Computed values

[HSE06-D3(BJ)//r2SCAN+rVV10 with a CCSD(T) cluster correction] α-cristobalite SiO2(101) surface with 4.9 single silanol groups/nm², reaction O-H* + GeCl4 + NH3 → O-GeCl3* + NH3·HCl (first ligand exchange), 1.63 nm² supercell (remark: not checked against measurements): co-adsorption energy of both molecules before reaction (negative if bound) = -1.17 eV, reaction energy (from the separated reactants to the adsorbed products, before desorption) = -1.72 eV
[rev-vdW-DF2//r2SCAN+rVV10] β-Si3N4(0001) surface with 6.0 NH2 groups and 6.0 NH groups per nm², etch step (*N)2(*NH)Si(CH3) + HF(g) + H2O(g) → (*N)2(*NH)SiF + CH4(g) + H2O(g) (HF replacing CH3, with H2O as the proton's relay), 1.50 nm² surface cell (remark: not checked against measurements; a proton is already shared or passed in the adsorbed state): co-adsorption energy of both molecules before reaction (negative if bound) = -1.34 eV
[rev-vdW-DF2//r2SCAN+rVV10] Ge(100)-(2×1) surface with one OH and one H per dimer (all OH on the same side of the dimer row), etch step (*Ge)2(*GeH)Ge(OH) + H2O(g) + H2O(g) → (*Ge)(*GeH)Ge(OH)2 + *GeH + H2O(g) (H2O breaking the Ge-Ge back bond, with a second H2O as the proton's relay), at the Ge coordinated before reaction to one O (1.80 Å) and three Ge (2.44, 2.45, 2.52 Å), the 2.45 Å bond breaking, 1.28 nm² cell (remark: not checked against measurements): co-adsorption energy of both molecules before reaction (negative if bound) = -1.37 eV, reaction energy (from the separated reactants to the separated products) = 0.20 eV, reaction energy (from the separated reactants to the adsorbed products, before desorption) = -0.25 eV, desorption energy of the gaseous product = 0.45 eV
[rev-vdW-DF2//r2SCAN+rVV10] amorphous Si2N2O with 1.7 NH2, 3.4 OH and 3.4 NH per nm², etch step (*N)(*O)2Si(NH2) + HF(g) + H2O(g) → (*O)2SiF(NH2) + *NH + H2O(g) (HF breaking the Si-N back bond, with H2O as the proton's relay), at the Si that starts bonded to O at 1.63, O at 1.64, N at 1.71 and N at 1.72 Å, whose 1.72 Å bond breaks, 1.18 nm² cell (remark: not checked against measurements; one patch of a glass that a learned potential made; one site of one small amorphous model; the surface is metastable, as it has a lower form): co-adsorption energy of both molecules before reaction (negative if bound) = -1.64 eV
[rev-vdW-DF2//r2SCAN+rVV10] Si0.5Ge0.5(100) surface with OH on the Si atom and H on the Ge atom of every dimer, on alternating sides of the dimer row, etch step (*Ge)2(*GeH)Si(OH) + HF(g) + H2O(g) → (*Ge)2SiF(OH) + *GeH2 + H2O(g) (HF breaking the Si-Ge dimer bond, with H2O as the proton's relay), cleavage of the 2.46 Å bond of the Si initially coordinated by O at 1.66 Å and Ge at 2.39, 2.39 and 2.46 Å, cell area 1.22 nm² (remark: not checked against measurements; one random arrangement of the alloy): co-adsorption energy of both molecules before reaction (negative if bound) = -1.21 eV, reaction energy (from the separated reactants to the separated products) = -1.24 eV, reaction energy (from the separated reactants to the separated products, at the best site found) = -1.31 eV, reaction energy (from the separated reactants to the adsorbed products, before desorption) = -1.49 eV, desorption energy of the gaseous product = 0.25 eV
[HSE06-D3(BJ)//r2SCAN+rVV10 with a CCSD(T) cluster correction] H-terminated Si(111) (one H per surface Si atom), etch step (*Si)GeH2(OH) + HF(g) + H2O(g) → *SiH + GeH2F(OH)(g) + H2O(g) (HF breaking the last Ge-Si back bond, with H2O as the proton's relay), 1.15 nm² surface cell (remark: not checked against measurements; the reference surface relaxed to a lower form): co-adsorption energy of both molecules before reaction (negative if bound) = -0.84 eV, reaction energy (from the separated reactants to the separated products) = -0.15 eV, reaction energy (from the separated reactants to the adsorbed products, before desorption) = -0.66 eV, desorption energy of both gaseous products = 0.51 eV
[HSE06-D3(BJ)//r2SCAN+rVV10] GaN(0001):F (3 F per 4 top Ga), etch step *GaF + *N + HF(g) + H2O(g) → *GaF-F + *N-H + H2O(g), where F is shared with Ga (HF splitting its H-F bond over GaF and N, with H2O as the proton's relay), site with one N atom initially bonded to four Ga atoms (1.95, 1.97, 1.98, 1.99 Å), 1.05 nm² surface cell (remark: not checked against measurements; other bonds change too; the polar slab has an unscreened field): co-adsorption energy of both molecules before reaction (negative if bound) = -3.15 eV